Calculated properties

Compound & Space group & Case & Theory & Result \\
\hline
melilite-type MnBa₂Ge₂O₇ & - & (101) surface plane & r²SCAN+U & ionization energy 4.4 eV \\
NaCu3Sb2 & P-3m1 & - & r2SCAN & ΔE_f -0.1 eV atom⁻¹ \\
Bi₂Sc₃Se & Fddd & - & r²SCAN+rVV10 & magnetization M 0.0 μ_B/atom \\
Tb₄Se₅ & I4/m & - & r²SCAN+rVV10 & shear modulus 42 GPa; E 106 GPa \\
AuTa₅ & Cmmm & (151) surface plane & PBEsol & surface energy per unit area 2.6 J/m² \\
RuO₃ & P6₃22 & (101̄2) surface plane & r2SCAN & surface energy per unit area 0.6 J/m² \\
Rh₁₅Mn₁₆WSi₁₆ & Cm & - & r2SCAN & magnetization M 1.2 μ_B/atom \\
Mo₄Zr₁₆C₁₉ & R3m & spin polarisation off & r2SCAN & mass per unit volume 6.91 g/cm3; crystal binding energy relative to isolated atoms 7.43 eV atom⁻¹; N(E_F) 0.275 per eV per atom \\